First-principles data

Si(111) with a monolayer of H (one on each outermost Si atom), etch step (*Si)SiI3 → *SiI + SiI2(g) (SiI2 leaving), cell area 1.15 nm² by r²SCAN+rVV10 => change in outward dipole moment per cell from the initial surface to the transition state -0.17 e Å, net charge on the reacting I atom at the transition state from Hirshfeld population analysis 0.08 e, post-reaction outward dipole of the simulation cell minus that of the pre-reaction surface (any gas-phase product excluded) 0.03 e Å